Calculated properties

Within r2SCAN meta-GGA, AgCuSr2As2 (11-24) (P-6m2, no. 187) (terminated by AgCuSr2As2 over AgCuSr2As2) is found to have a surface LUMO depth below the bulk conduction band minimum of 0.12 eV and a half the trace of the surface stress tensor (tensile positive) of 0.5 N/m.

Within r2SCAN meta-GGA, RuNa2O3 (010) (C2/c, no. 15) (terminated by Na3RuO4 over 2 O) is found to have a surface LUMO depth below the bulk conduction band minimum of 0.13 eV and a half the trace of the surface stress tensor (tensile positive) of 0.2 N/m.

Pt2Sr3O6 (010) (C2/c, no. 15) (terminated by Sr2O2 over Sr) was studied in r2SCAN meta-GGA, where its surface LUMO depth below the bulk conduction band minimum equals 0.23 eV and its half the trace of the surface stress tensor (tensile positive) equals 2.5 N/m.

The (101) surface of Si2BP (I-42d) (ending in half a plane of Si over P) was studied in r2SCAN meta-GGA, where its surface LUMO depth below the bulk conduction band minimum equals 0.29 eV and its half the trace of the surface stress tensor (tensile positive) equals 4.4 N/m.